- InLiLaNaCl₆ [R3]: r²SCAN+rVV10 (remark: doubtful: the cell and its end members may not have kept one structure) energy of mixing from NaLaIn2Cl6 and NaLaLi2Cl6 in the R3 structure 32.78 meV/atom